Computed values

crystal, space group, system, theory, remark, result, observed
trigonal Sc7In2B10Sb, P3m1, -, DFT-r2SCAN, -, ΔHf -0.8 eV per atom, -
Ra2ZnTeO6, P-3m1, -, DFT-r2SCAN, -, ΔHf -2.1 eV per atom, -
(011) monoclinic NaLiPtCuSn2 surface, P2_1/c, -, DFT-r2SCAN, -, r2SCAN molecular adsorption energy of CO2 -0.94 eV, -
trigonal ScNb2C3, P-3m1, -, DFT-r2SCAN, -, atomic volume 12 Å3/atom, -
monoclinic NaSrCaInO4, P2/c, -, DFT-r2SCAN, -, E_compound − E_competing phases 28 meV atom⁻¹, -
(10-13) hexagonal Ca2TeSe surface, P6_3/mmc, -, r2SCAN+rVV10, -, γ_surf 0.8 J/m^2, -
cubic Ta3CrC4, Pm-3m, -, DFT-r2SCAN, -, theoretical density 12.40 g/cm^3; E_compound − E_competing phases 2 meV atom⁻¹; cohesive energy 7.71 eV per atom; DOS(EF) 0.27 per eV per atom, -
Al16Hf6GeSiO40, Pmm2, -, r2SCAN0, -, theoretical bandgap energy 7.2 eV, -
CaRh3Si2, Imma, (101) surface, DFT-r2SCAN, -, electron work function 4.4 eV, -
orthorhombic TlNbV2O8, Pbcm, -, DFT-r2SCAN, -, ΔHf -2.4 eV per atom, -
monoclinic CaHgMo2O8, P2/c, -, r2SCAN+rVV10, -, ΔHf -2.2 eV per atom, -
Pt3Rh6Se16, P-1, "(001) surface, another cut", r2SCAN+rVV10, -, γ_surf 0.5 J/m^2, -
orthorhombic Cs2CaSiO4, Pca2_1, -, DFT-r2SCAN, -, ΔHf -2.7 eV per atom, -
triclinic Ba6Mo5O20(AsO4), P-1, (001) surface plane, DFT-r2SCAN, "on (001), nearest to O", CH4 dissociation barrier starting from the gas-phase molecule at the DFT level used 0.08 eV; activation energy for CH4* dissociation (this run's DFT functional) 0.22 eV; CH4 dissociation TS energy (functional used in this trial) 0.08 eV, -
hexagonal Mn5FeGe3, P6_3/mcm, -, DFT-r2SCAN, -, theoretical density 7.32 g/cm^3; E_compound − E_competing phases 69 meV atom⁻¹; cohesive energy 3.71 eV per atom; DOS(EF) 0.59 per eV per atom, -
tetragonal Ba3VSe5, I4/mcm, -, DFT-HSE06, -, theoretical bandgap energy 1.2 eV, -
triclinic Sr4Bi2ScAlO12, P-1, against: water, G0W0@r2SCAN, -, bandgap calculated with G0W0 3.60 eV, -
Tl2TeO3, Pban, -, DFT-r2SCAN, -, theoretical density 7.54 g/cm^3; E_compound − E_competing phases -24 meV atom⁻¹; cohesive energy 3.48 eV per atom, -
RbLi2Bi2SbTe3Se3, P3m1, no spin, r2SCAN+rVV10, -, atomic volume 29 Å3/atom, -
Cs16Ag7Bi8InBr48, R-3, -, HSEsol, -, ΔHf -1.2 eV per atom, -
monoclinic V16Mo16O87Se, Cm, -, r2SCAN+rVV10, -, theoretical density 3.88 g/cm^3; E_compound − E_competing phases 98 meV atom⁻¹; cohesive energy 5.72 eV per atom, -
BaW3N6, P63/mcm, (11-24) surface, r2SCAN+rVV10, -, γ_surf 0.7 J/m^2, -
tetragonal AgGaTe2, P-4m2, -, DFT-r2SCAN, -, theoretical density 5.85 g/cm^3; E_compound − E_competing phases 32 meV atom⁻¹; cohesive energy 2.87 eV per atom, "AgGaTe2 (I-42d): cohesive energy 2.81 eV per atom (heat of atomization); AgGaTe2 (chalcopyrite, I-42d): density 6.08 g/cm³ (298 K)"
orthorhombic Sb(BF4)F4, Cmcm, -, rev-vdW-DF2, -, theoretical bandgap energy 4.3 eV, -